AgTe2O6 (space group #162) | r²SCAN | electrons per atom (filled shells, Ag 4d) 9.9 | band centre from the Fermi level (filled shells, Ag 4d) -2.67 eV | electrons per atom (filled shells, Te 5s) 1.1 | band centre from the Fermi level (filled shells, Te 5s) -11.56 eV | electrons per atom (filled shells, Te 5p) 1.4 | band centre from the Fermi level (filled shells, Te 5p) -8.08 eV
ThCr2Si2-type Co2PrSi2 | r²SCAN | electrons per atom (filled shells, Pr 5d) 2.4 | band centre from the Fermi level (filled shells, Pr 5d) -2.79 eV | electrons per atom (filled shells, Co 3d) 8.0 | band centre from the Fermi level (filled shells, Co 3d) -2.04 eV | electrons per atom (filled shells, Si 3p) 2.9 | band centre from the Fermi level (filled shells, Si 3p) -3.33 eV
TlK2Rb3I6 (space group #12) | r²SCAN+rVV10 | electrons per atom (filled shells, Rb 4p) 6.0 | band centre from the valence band top (filled shells, Rb 4p) -9.82 eV | electrons per atom (filled shells, K 3p) 6.0 | band centre from the valence band top (filled shells, K 3p) -12.64 eV | electrons per atom (filled shells, Tl 6s) 2.0 | band centre from the valence band top (filled shells, Tl 6s) -3.56 eV
ZnFrF4 (space group #140) | r²SCAN | electrons per atom (filled shells, Zn 3d) 9.6 | band centre from the valence band top (filled shells, Zn 3d) -4.53 eV | electrons per atom (filled shells, F 2p) 5.7 | band centre from the valence band top (filled shells, F 2p) -1.46 eV
C10H10Br2Cu2N2 (space group #2) | r²SCAN+rVV10 | electrons per atom (filled shells, C 2p) 2.6 | band centre from the valence band top (filled shells, C 2p) -6.09 eV | electrons per atom (filled shells, Br 4p) 5.6 | band centre from the valence band top (filled shells, Br 4p) -3.21 eV
SrAl4Te7 (space group Pmn21) | r²SCAN+rVV10 | electrons per atom (filled shells, Al 3p) 1.8 | electrons per atom (filled shells, Te 5s) 1.7 | band centre from the valence band top (filled shells, Te 5s) -10.52 eV | electrons per atom (filled shells, Te 5p) 4.5 | band centre from the valence band top (filled shells, Te 5p) -1.93 eV
OsYb2B6 (space group #55) | r²SCAN | electrons per atom (filled shells, Yb 5d) 2.0 | band centre from the Fermi level (filled shells, Yb 5d) -4.59 eV | electrons per atom (filled shells, Yb 4f) 13.3 | band centre from the Fermi level (filled shells, Yb 4f) -1.16 eV | electrons per atom (filled shells, Os 5d) 6.6 | band centre from the Fermi level (filled shells, Os 5d) -3.23 eV
Pt2Ag3Zn4 (space group C2/m) | r²SCAN | electrons per atom (filled shells, Pt 5d) 9.4 | band centre from the Fermi level (filled shells, Pt 5d) -3.27 eV | electrons per atom (filled shells, Ag 4d) 9.9 | band centre from the Fermi level (filled shells, Ag 4d) -5.30 eV | electrons per atom (filled shells, Zn 3d) 10 | band centre from the Fermi level (filled shells, Zn 3d) -7.67 eV
CoMnGe (space group #156) | r²SCAN | electrons per atom (filled shells, Mn 3d) 5.7 | band centre from the Fermi level (filled shells, Mn 3d) -3.05 eV | electrons per atom (filled shells, Co 3d) 8.0 | band centre from the Fermi level (filled shells, Co 3d) -2.10 eV | electrons per atom (filled shells, Ge 4s) 1.5 | band centre from the Fermi level (filled shells, Ge 4s) -9.90 eV
UPbTl2Br8 (space group #2) | r²SCAN+U | electrons per atom (filled shells, U 6d) 2.2 | electrons per atom (filled shells, U 5f) 2.8 | band centre from the valence band top (filled shells, U 5f) -0.78 eV | electrons per atom (filled shells, Br 4p) 5.3 | band centre from the valence band top (filled shells, Br 4p) -1.76 eV
Sn2ZnAu2 (space group #11) | r²SCAN | electrons per atom (filled shells, Sn 5p) 2.7 | band centre from the Fermi level (filled shells, Sn 5p) -3.49 eV
Bi9YBa10O30 (space group #2) | r²SCAN | electrons per atom (filled shells, Bi 6p) 1.2 | band centre from the valence band top (filled shells, Bi 6p) -4.78 eV | electrons per atom (filled shells, O 2p) 5.1 | band centre from the valence band top (filled shells, O 2p) -2.82 eV
ZnPd3La2P4 (space group #115) | r²SCAN | electrons per atom (filled shells, Zn 3d) 9.9 | band centre from the Fermi level (filled shells, Zn 3d) -8.15 eV | electrons per atom (filled shells, P 3p) 3.7 | band centre from the Fermi level (filled shells, P 3p) -4.16 eV
Cs2TiNb6O18 (space group P-3m1) | r²SCAN | electrons per atom (filled shells, Cs 5p) 6.0 | band centre from the valence band top (filled shells, Cs 5p) -6.17 eV | electrons per atom (filled shells, Ti 3d) 1.9 | band centre from the valence band top (filled shells, Ti 3d) -3.10 eV | electrons per atom (filled shells, Nb 4d) 2.5 | band centre from the valence band top (filled shells, Nb 4d) -3.45 eV
D022 ZrAl3 (space group I4/mmm) | r²SCAN | electrons per atom (filled shells, Zr 4d) 3.5 | band centre from the Fermi level (filled shells, Zr 4d) -1.82 eV | electrons per atom (filled shells, Al 3p) 2.1 | band centre from the Fermi level (filled shells, Al 3p) -3.10 eV
LiTeO2Cl (space group P21/m) | r²SCAN+rVV10 | electrons per atom (filled shells, O 2p) 5.0 | band centre from the valence band top (filled shells, O 2p) -3.03 eV
Mn3La2Sb3O14 (space group #12) | r²SCAN+U | electrons per atom (filled shells, La 5d) 1.1 | band centre from the valence band top (filled shells, La 5d) -3.99 eV | electrons per atom (filled shells, La 4f) 0.2 | band centre from the valence band top (filled shells, La 4f) -2.81 eV | electrons per atom (filled shells, Mn 3d) 5.0 | band centre from the valence band top (filled shells, Mn 3d) -3.23 eV
Pt3Ti5O (space group #193) | r²SCAN | electrons per atom (filled shells, Ti 3d) 2.8 | band centre from the Fermi level (filled shells, Ti 3d) -2.25 eV | electrons per atom (filled shells, Pt 5d) 8.8 | band centre from the Fermi level (filled shells, Pt 5d) -4.32 eV | electrons per atom (filled shells, O 2p) 5.0 | band centre from the Fermi level (filled shells, O 2p) -6.64 eV
bismuth orthoarsenate (space group #141) | r²SCAN | electrons per atom (filled shells, As 4p) 1.2 | band centre from the valence band top (filled shells, As 4p) -4.76 eV | electrons per atom (filled shells, O 2p) 5.0 | band centre from the valence band top (filled shells, O 2p) -2.54 eV
Ag7Sr3Ge4 (space group #12) | r²SCAN | electrons per atom (filled shells, Ag 4d) 9.8 | band centre from the Fermi level (filled shells, Ag 4d) -4.90 eV | electrons per atom (filled shells, Ge 4s) 1.7 | band centre from the Fermi level (filled shells, Ge 4s) -8.30 eV | electrons per atom (filled shells, Ge 4p) 3.6 | band centre from the Fermi level (filled shells, Ge 4p) -2.21 eV
CuRh3La2 (space group #166) | r²SCAN | electrons per atom (filled shells, Cu 3d) 9.6 | band centre from the Fermi level (filled shells, Cu 3d) -3.03 eV
LaSiF7 (space group #11) | r²SCAN | electrons per atom (filled shells, La 5d) 0.8 | band centre from the valence band top (filled shells, La 5d) -2.55 eV | electrons per atom (filled shells, La 4f) 0.2 | band centre from the valence band top (filled shells, La 4f) -1.67 eV | electrons per atom (filled shells, Si 3p) 0.6 | band centre from the valence band top (filled shells, Si 3p) -4.30 eV
Zr5Si3N (space group #193) | r²SCAN | electrons per atom (filled shells, Zr 4d) 3.0 | band centre from the Fermi level (filled shells, Zr 4d) -2.31 eV | electrons per atom (filled shells, Si 3p) 3.0 | band centre from the Fermi level (filled shells, Si 3p) -2.70 eV | electrons per atom (filled shells, N 2p) 4.1 | band centre from the Fermi level (filled shells, N 2p) -4.41 eV
Au2Ru2La7 (space group #44) | r²SCAN | electrons per atom (filled shells, La 5d) 2.2 | band centre from the Fermi level (filled shells, La 5d) -1.60 eV | electrons per atom (filled shells, La 4f) 0.2 | band centre from the Fermi level (filled shells, La 4f) -1.55 eV | electrons per atom (filled shells, Ru 4d) 7.4 | band centre from the Fermi level (filled shells, Ru 4d) -1.95 eV